Computed values

[LDA] lanthanum- and fluorine-doped TiO2 anatase (1 La in place of titanium and 1 F in place of oxygen in 16 formula units), lowest arrangement found, stress-free, space group Pm, the ideal anatase cell's axes a ≤ b, single domain at 0 K and fixed strain (remark: the same calculation in r2SCAN+rVV10 missed its lab check; the cell is polar, so this may be a frozen ferroelectric's response): differential permittivity along a averaged over fields from −1 to +1 MV/cm = 47.0, change in a-axis polarization from 0 to 1 MV/cm for the field polarity with the smaller response = 4.04 μC/cm², energy storage density at 1 MV/cm along the a axis, in the stiffer sense = 2.01 J/cm³, change in a-axis polarization from 0 to 1 MV/cm for the field polarity with the larger response = 4.10 μC/cm², energy storage density (ESD) at 1 MV/cm in the softer of the ±a directions = 2.05 J/cm³
[LDA] perovskite SrTiO3:In,F (1 In_Ti + 1 F_O per 8 f.u.), lowest arrangement found, stress-free, space group P1, pseudocubic axes a ≤ b ≤ c, single domain at 0 K and fixed strain (remark: the same calculation in r2SCAN+rVV10 missed its lab check; seems to include a switch that may be irreversible; the cell is polar, so this may be a frozen ferroelectric's response; omits the quantum motion that keeps real SrTiO3 non-polar): dielectric constant along b between fields of ±1 MV/cm = 179, induced dipole moment per unit volume along b at 1 MV/cm (dielectrically stiffer sense) = 8.44 μC/cm², energy-storage density W at E = 1 MV/cm (E ∥ b, stiffer polarity) = 3.67 J/cm³, b-axis polarisation at 1 MV/cm relative to zero field (softer sense) = 23.05 μC/cm², b-axis energy storage density (ESD) at 1 MV/cm in the softer sense = 6.31 J/cm³
[r²SCAN+rVV10 with PBEsol's Born charges and ε∞] anatase TiO2 with 1 Ca for Ti and 1 O vacancy in 8 formula units, lowest arrangement found, stress-free, space group Cm, the ideal anatase cell's axes a ≤ b, single domain at 0 K and fixed strain (remark: this method missed its lab check; the anatase cell is probably only metastable; the cell is polar, so this may be a frozen ferroelectric's response): differential permittivity along a averaged over fields from −1 to +1 MV/cm = 54.6, P_ind along a at 1 MV/cm = 4.75 μC/cm², stored energy density at 1 MV/cm along a = 2.29 J/cm³
[LDA] La-doped rutile TiO2 with 2 La replacing Ti and 1 O vacancy per 8 formula units, lowest arrangement found, (110) film clamped to the lattice of SnO2, space group P1, the ideal rutile cell's axes a ≤ b, single domain at 0 K and fixed strain (remark: the same calculation in r2SCAN+rVV10 missed its lab check; the rutile cell is probably only metastable; the rutile cell is partly reconstructed; functionals disagree on how polar it is; for one orientation of the dopants; undoped rutile TiO2 comes out much too soft): through-thickness large-signal dielectric constant κ for a ±1 MV/cm field swing = 16.1, induced OOP polarization at a bias field of 1 MV/cm = 1.34 μC/cm², dielectric energy storage density under a field of 1 MV/cm perpendicular to the film = 0.67 J/cm³
[r²SCAN+rVV10 with PBEsol's Born charges and ε∞] rutile phase of TiO2, (101) film strained 50% of the way to the lattice of RuO2, space group P21/c, the ideal rutile cell's axes, single domain at 0 K and fixed strain (remark: this method missed its lab check; undoped rutile TiO2 comes out much too soft): through-thickness large-signal dielectric constant κ for a ±1 MV/cm field swing = 258, induced OOP polarization at a bias field of 1 MV/cm = 22.78 μC/cm², dielectric energy storage density under a field of 1 MV/cm perpendicular to the film = 9.96 J/cm³
[PBEsol] anatase TiO2 with 1 Si for Ti in 16 formula units, stress-free, space group P-4m2, the ideal anatase cell's axes a ≤ b, single domain at 0 K and fixed strain (remark: the same calculation in r2SCAN+rVV10 missed its lab check): dielectric constant along b between fields of ±1 MV/cm = 53.3, b-axis polarization induced by an electric field of 1 MV/cm = 4.63 μC/cm², stored energy density ∫E dP from 0 to 1 MV/cm along b = 2.30 J/cm³
[LDA] (111)-oriented SrTiO3/SrSnO3 perovskite superlattice, 2 and 2 cation planes in turn, stress-free, space group Pc, pseudocubic axes a ≤ b ≤ c, single domain at 0 K and fixed strain (remark: the same calculation in r2SCAN+rVV10 missed its lab check; omits the quantum motion that keeps real SrTiO3 non-polar): relative permittivity perpendicular to the layers, evaluated between ±1 MV/cm = 31.7, polarization induced by 1 MV/cm (normal to the layers, in the stiffer sense) = 2.69 μC/cm², energy density stored at 1 MV/cm (normal to the layers, in the stiffer sense) = 1.34 J/cm³, polarization induced by 1 MV/cm (normal to the layers, in the softer sense) = 2.75 μC/cm², energy density stored at 1 MV/cm (normal to the layers, in the softer sense) = 1.39 J/cm³
[r²SCAN+rVV10 with PBEsol's Born charges and ε∞] rutile-phase TiO2 with 1 substitutional Te on the Ti sublattice per 8-formula-unit supercell, stress-free, space group Cm, the ideal rutile cell's axes a ≤ b, single domain at 0 K and fixed strain (remark: this method missed its lab check; functionals disagree on whether it's polar; the cell is polar, so this may be a frozen ferroelectric's response; undoped rutile TiO2 comes out much too soft): large-signal ε_r (E ∥ c, ±1 MV/cm) = 403, dielectric polarization induced by a c-axis bias of 1 MV/cm of the stiffer polarity = 32.36 μC/cm², volumetric energy density stored at a c-axis bias of 1 MV/cm of the stiffer polarity = 12.35 J/cm³, ΔP_c at 1 MV/cm (E ∥ c, softer sense) = 38.81 μC/cm², energy storage density at 1 MV/cm in the softer direction along the c axis = 12.43 J/cm³
[LDA] rutile-phase TiO2 with 3 substitutional Zr on the Ti sublattice per 8-formula-unit supercell, one quasi-random cell, stress-free, space group Cm, the ideal rutile cell's axes a ≤ b, single domain at 0 K and fixed strain (remark: the same calculation in r2SCAN+rVV10 missed its lab check; the cell is polar, so this may be a frozen ferroelectric's response; undoped rutile TiO2 comes out much too soft): large-signal ε_r (E ∥ c, ±1 MV/cm) = 88.9, ΔP_c at 1 MV/cm = 7.78 μC/cm², charged energy density for a c-axis field of 1 MV/cm = 3.87 J/cm³
[PBEsol] Al-doped rutile TiO2 with 2 Al replacing Ti and 1 O vacancy per 8 formula units, lowest arrangement found, stress-free, space group Cm, the ideal rutile cell's axes a ≤ b, single domain at 0 K and fixed strain (remark: the same calculation in r2SCAN+rVV10 missed its lab check; a lower form of the rutile cell exists; undoped rutile TiO2 comes out much too soft): large-signal ε_r (E ∥ c, ±1 MV/cm) = 75.8, dielectric polarization induced by a c-axis bias of 1 MV/cm of the stiffer polarity = 6.19 μC/cm², volumetric energy density stored at a c-axis bias of 1 MV/cm of the stiffer polarity = 2.96 J/cm³, ΔP_c at 1 MV/cm (E ∥ c, softer sense) = 7.06 μC/cm², energy storage density at 1 MV/cm in the softer direction along the c axis = 3.53 J/cm³
[PBEsol] rocksalt MgO/BeO (110) superlattice, 3 and 1 cation planes in turn, stress-free, space group Pm, pseudocubic axes a ≤ b, single domain at 0 K and fixed strain (remark: not checked against measurements; r2SCAN+rVV10 misses the rise in permittivity seen in real (Be,Mg)O films): relative permittivity perpendicular to the layers, evaluated between ±1 MV/cm = 8.49, field-induced out-of-plane polarization at 1 MV/cm = 0.66 μC/cm², W_st (1 MV/cm, E ⊥ layers) = 0.33 J/cm³
[PBEsol] Sr3Hf2O7 member of the Ruddlesden-Popper homologous series, (001) film at +2% biaxial strain, space group Cmc21, the ideal Ruddlesden-Popper cell's axes a ≤ b, single domain at 0 K and fixed strain (remark: not checked against measurements; the cell is polar, so this may be a frozen ferroelectric's response): through-thickness large-signal dielectric constant κ for a ±1 MV/cm field swing = 16.7, induced OOP polarization at a bias field of 1 MV/cm = 1.39 μC/cm², dielectric energy storage density under a field of 1 MV/cm perpendicular to the film = 0.70 J/cm³
[LDA] perovskite BaSnO3, (001) film at 0% biaxial strain, space group I4/mcm, pseudocubic axes a ≤ b, single domain at 0 K and fixed strain (remark: not checked against measurements; its symmetry isn't settled): through-thickness large-signal dielectric constant κ for a ±1 MV/cm field swing = 20.5, induced OOP polarization at a bias field of 1 MV/cm = 1.73 μC/cm², dielectric energy storage density under a field of 1 MV/cm perpendicular to the film = 0.86 J/cm³
[r²SCAN+rVV10 with PBEsol's Born charges and ε∞] perovskite SrTiO3 with 1 La for Sr and 1 Al for Ti in 4 formula units, lowest arrangement found, (111) film at 0% biaxial strain, space group P1, pseudocubic axes a ≤ b ≤ c, single domain at 0 K and fixed strain (remark: this method missed its lab check; functionals disagree on how polar it is; for one orientation of the dopants; omits the quantum motion that keeps real SrTiO3 non-polar): through-thickness large-signal dielectric constant κ for a ±1 MV/cm field swing = 98.8, out-of-plane induced polarization at 1 MV/cm (stiffer sense) = 8.00 μC/cm², ESD (1 MV/cm, field normal to film, stiffer sense) = 3.59 J/cm³
[PBEsol] anatase TiO2:Sc,Sb (2 Sc and 2 Sb at Ti sites, 8-formula-unit cell), lowest arrangement found, stress-free, space group P2221, the ideal anatase cell's axes a ≤ b, single domain at 0 K and fixed strain (remark: the same calculation in r2SCAN+rVV10 missed its lab check): dielectric constant along b between fields of ±1 MV/cm = 20.8, b-axis polarization induced by an electric field of 1 MV/cm = 1.75 μC/cm², stored energy density ∫E dP from 0 to 1 MV/cm along b = 0.87 J/cm³
[LDA] 8-formula-unit anatase TiO2 cell containing 2 Pb_Ti and 2 oxygen vacancies (V_O), lowest arrangement found, stress-free, space group P-1, the ideal anatase cell's axes a ≤ b, single domain at 0 K and fixed strain (remark: the same calculation in r2SCAN+rVV10 missed its lab check; the anatase cell is probably only metastable): large-signal ε_r (E ∥ c, ±1 MV/cm) = 21.2, ΔP_c at 1 MV/cm = 1.79 μC/cm², charged energy density for a c-axis field of 1 MV/cm = 0.90 J/cm³
[LDA] rutile-phase TiO2 with 3 substitutional Hf on the Ti sublattice per 8-formula-unit supercell, one quasi-random cell, stress-free, space group Imm2, the ideal rutile cell's axes a ≤ b, single domain at 0 K and fixed strain (remark: the same calculation in r2SCAN+rVV10 missed its lab check; the cell is polar, so this may be a frozen ferroelectric's response; undoped rutile TiO2 comes out much too soft): large-signal ε_r (E ∥ c, ±1 MV/cm) = 77.1, ΔP_c at 1 MV/cm = 6.74 μC/cm², charged energy density for a c-axis field of 1 MV/cm = 3.37 J/cm³
[LDA] SrZrO3 in its perovskite form, (001) film at +1% biaxial strain, space group Pnma, pseudocubic axes a ≤ b, single domain at 0 K and fixed strain (remark: not checked against measurements): through-thickness large-signal dielectric constant κ for a ±1 MV/cm field swing = 32.6, induced OOP polarization at a bias field of 1 MV/cm = 2.80 μC/cm², dielectric energy storage density under a field of 1 MV/cm perpendicular to the film = 1.41 J/cm³
[PBEsol] aluminum- and fluorine-doped TiO2 anatase (1 Al in place of titanium and 1 F in place of oxygen in 16 formula units), lowest arrangement found, stress-free, space group Pm, the ideal anatase cell's axes a ≤ b, single domain at 0 K and fixed strain (remark: the same calculation in r2SCAN+rVV10 missed its lab check): dielectric constant along b between fields of ±1 MV/cm = 55.1, b-axis polarization induced by an electric field of 1 MV/cm = 4.79 μC/cm², stored energy density ∫E dP from 0 to 1 MV/cm along b = 2.38 J/cm³
[r²SCAN+rVV10 with PBEsol's Born charges and ε∞] Y-doped rutile TiO2 with 2 Y replacing Ti and 1 O vacancy per 8 formula units, lowest arrangement found, (110) film at -2% biaxial strain, space group P1, the ideal rutile cell's axes a ≤ b, single domain at 0 K and fixed strain (remark: this method missed its lab check; for one orientation of the dopants; the cell is polar, so this may be a frozen ferroelectric's response; undoped rutile TiO2 comes out much too soft): through-thickness large-signal dielectric constant κ for a ±1 MV/cm field swing = 14.9, out-of-plane induced polarization at 1 MV/cm (stiffer sense) = 1.23 μC/cm², ESD (1 MV/cm, field normal to film, stiffer sense) = 0.61 J/cm³
[LDA] GdScO3 in its perovskite form, (001) film at -1% biaxial strain, space group P21/m, pseudocubic axes a ≤ b, single domain at 0 K and fixed strain (remark: not checked against measurements): through-thickness large-signal dielectric constant κ for a ±1 MV/cm field swing = 24.5, induced OOP polarization at a bias field of 1 MV/cm = 2.08 μC/cm², dielectric energy storage density under a field of 1 MV/cm perpendicular to the film = 1.04 J/cm³
[LDA] SrTiO3 (perovskite, 8 f.u. cell, 1 Ca in place of Sr), stress-free, space group P-4m2, pseudocubic axes a ≤ b ≤ c, single domain at 0 K and fixed strain (remark: the same calculation in r2SCAN+rVV10 missed its lab check; functionals disagree on whether it's polar; omits the quantum motion that keeps real SrTiO3 non-polar): large-signal ε_r (E ∥ c, ±1 MV/cm) = 184, ΔP_c at 1 MV/cm = 16.21 μC/cm², charged energy density for a c-axis field of 1 MV/cm = 6.10 J/cm³
[PBEsol] anatase TiO2 with 1 Mg for Ti and 1 W for Ti in 8 formula units, lowest arrangement found, stress-free, space group P-42m, the ideal anatase cell's axes a ≤ b, single domain at 0 K and fixed strain (remark: the same calculation in r2SCAN+rVV10 missed its lab check): dielectric constant along b between fields of ±1 MV/cm = 52.3, b-axis polarization induced by an electric field of 1 MV/cm = 4.54 μC/cm², stored energy density ∫E dP from 0 to 1 MV/cm along b = 2.26 J/cm³
[r²SCAN+rVV10 with PBEsol's Born charges and ε∞] (In, Mo) co-doped rutile TiO2 with 2 In and 1 Mo on Ti sites in 8 formula units, lowest arrangement found, stress-free, space group Imm2, the ideal rutile cell's axes a ≤ b, single domain at 0 K and fixed strain (remark: this method missed its lab check; the cell is polar, so this may be a frozen ferroelectric's response; undoped rutile TiO2 comes out much too soft): dielectric constant along b between fields of ±1 MV/cm = 57.1, induced dipole moment per unit volume along b at 1 MV/cm (dielectrically stiffer sense) = 4.96 μC/cm², energy-storage density W at E = 1 MV/cm (E ∥ b, stiffer polarity) = 2.40 J/cm³, b-axis polarisation at 1 MV/cm relative to zero field (softer sense) = 4.98 μC/cm², b-axis energy storage density (ESD) at 1 MV/cm in the softer sense = 2.40 J/cm³
[LDA] anatase TiO2:Sn (1 Sn_Ti per 8 f.u.), (001) film at +2% biaxial strain, space group P-42m, the ideal anatase cell's axes a ≤ b, single domain at 0 K and fixed strain (remark: the same calculation in r2SCAN+rVV10 missed its lab check; functionals disagree on whether it's polar): through-thickness large-signal dielectric constant κ for a ±1 MV/cm field swing = 23.4, induced OOP polarization at a bias field of 1 MV/cm = 1.98 μC/cm², dielectric energy storage density under a field of 1 MV/cm perpendicular to the film = 0.99 J/cm³
[LDA] KTaO3 in its perovskite form, (001) film at 0% biaxial strain, space group Pm-3m, pseudocubic axes a ≤ b, single domain at 0 K and fixed strain (remark: the same calculation in r2SCAN+rVV10 missed its lab check; the soft mode is very sensitive to the pseudopotentials): through-thickness large-signal dielectric constant κ for a ±1 MV/cm field swing = 119, induced OOP polarization at a bias field of 1 MV/cm = 10.49 μC/cm², dielectric energy storage density under a field of 1 MV/cm perpendicular to the film = 4.56 J/cm³
[LDA] anatase TiO2:Pb,Ta (1 Pb and 2 Ta at Ti sites, 8-formula-unit cell), lowest arrangement found, stress-free, space group P2, the ideal anatase cell's axes a ≤ b, single domain at 0 K and fixed strain (remark: the same calculation in r2SCAN+rVV10 missed its lab check; functionals disagree on how polar it is; one mode may be slightly unstable): dielectric constant along b between fields of ±1 MV/cm = 40.5, induced dipole moment per unit volume along b at 1 MV/cm (dielectrically stiffer sense) = 3.31 μC/cm², energy-storage density W at E = 1 MV/cm (E ∥ b, stiffer polarity) = 1.63 J/cm³, b-axis polarisation at 1 MV/cm relative to zero field (softer sense) = 3.68 μC/cm², b-axis energy storage density (ESD) at 1 MV/cm in the softer sense = 1.89 J/cm³
[LDA] phosphorus- and nitrogen-doped TiO2 anatase (2 P in place of titanium and 2 N in place of oxygen in 8 formula units), lowest arrangement found, stress-free, space group P21, the ideal anatase cell's axes a ≤ b, single domain at 0 K and fixed strain (remark: the same calculation in r2SCAN+rVV10 missed its lab check): dielectric constant along b between fields of ±1 MV/cm = 26.0, induced dipole moment per unit volume along b at 1 MV/cm (dielectrically stiffer sense) = 2.21 μC/cm², energy-storage density W at E = 1 MV/cm (E ∥ b, stiffer polarity) = 1.10 J/cm³, b-axis polarisation at 1 MV/cm relative to zero field (softer sense) = 2.22 μC/cm², b-axis energy storage density (ESD) at 1 MV/cm in the softer sense = 1.10 J/cm³
[r²SCAN+rVV10 with PBEsol's Born charges and ε∞] (111)-oriented SrTiO3/CaHfO3 perovskite superlattice, 2 and 2 cation planes in turn, stress-free, space group R3, pseudocubic axes a ≤ b ≤ c, single domain at 0 K and fixed strain (remark: this method missed its lab check; the cell is polar, so this may be a frozen ferroelectric's response; omits the quantum motion that keeps real SrTiO3 non-polar): relative permittivity perpendicular to the layers, evaluated between ±1 MV/cm = 37.5, polarization induced by 1 MV/cm (normal to the layers, in the stiffer sense) = 3.08 μC/cm², energy density stored at 1 MV/cm (normal to the layers, in the stiffer sense) = 1.51 J/cm³, polarization induced by 1 MV/cm (normal to the layers, in the softer sense) = 3.39 μC/cm², energy density stored at 1 MV/cm (normal to the layers, in the softer sense) = 1.69 J/cm³
[PBEsol] Be-doped rutile TiO2 with 1 Be replacing Ti and 1 O vacancy per 8 formula units, lowest arrangement found, stress-free, space group P1, the ideal rutile cell's axes a ≤ b, single domain at 0 K and fixed strain (remark: the same calculation in r2SCAN+rVV10 missed its lab check; the cell is polar, so this may be a frozen ferroelectric's response; undoped rutile TiO2 comes out much too soft): large-signal ε_r (E ∥ c, ±1 MV/cm) = 59.4, dielectric polarization induced by a c-axis bias of 1 MV/cm of the stiffer polarity = 5.12 μC/cm², volumetric energy density stored at a c-axis bias of 1 MV/cm of the stiffer polarity = 2.53 J/cm³, ΔP_c at 1 MV/cm (E ∥ c, softer sense) = 5.23 μC/cm², energy storage density at 1 MV/cm in the softer direction along the c axis = 2.60 J/cm³
[PBEsol] LaLuO3 in its perovskite form, (001) film at +3% biaxial strain, space group P21/m, pseudocubic axes a ≤ b, single domain at 0 K and fixed strain (remark: not checked against measurements): through-thickness large-signal dielectric constant κ for a ±1 MV/cm field swing = 26.0, induced OOP polarization at a bias field of 1 MV/cm = 2.21 μC/cm², dielectric energy storage density under a field of 1 MV/cm perpendicular to the film = 1.11 J/cm³
[r²SCAN+rVV10 with PBEsol's Born charges and ε∞] barium- and fluorine-doped TiO2 anatase (1 Ba in place of titanium and 2 F in place of oxygen in 8 formula units), lowest arrangement found, stress-free, space group P-42m, the ideal anatase cell's axes a ≤ b, single domain at 0 K and fixed strain (remark: this method missed its lab check): dielectric constant along b between fields of ±1 MV/cm = 46.7, b-axis polarization induced by an electric field of 1 MV/cm = 4.05 μC/cm², stored energy density ∫E dP from 0 to 1 MV/cm along b = 2.01 J/cm³